Calculated properties

BaPb₃ (space group R3̄m), (0001) slab, 5.7-Å-thick slab / LDA / density of states within about 0.2 eV of the Fermi energy: 0.493 states/eV per atom
Fe₂Pd₆Ag, (001)-oriented slab, slab thickness of about 8 Å, indexed in the ordered cell, Fe atoms nearest the surface replaced with Ni / HSE12s / density of states within about 0.2 eV of the Fermi energy: 0.317 states/eV per atom / DOS spin polarization near EF: -23.13 % / maximum site-projected spin moment: 1.751 μ_B
IrRhCo₂ (space group I4̄m2), (100) slab, 5.4-Å-thick slab / vdW-DF-cx / density of states within about 0.2 eV of the Fermi energy: 2.014 states/eV per atom / DOS spin polarization near EF: -34.34 % / maximum site-projected spin moment: 1.807 μ_B
MgLa₂Y (space group P4mm) / MS-B86bl / density of states within about 0.2 eV of the Fermi energy: 1.277 states/eV per atom / average Fermi velocity: 2.870 10⁵ m/s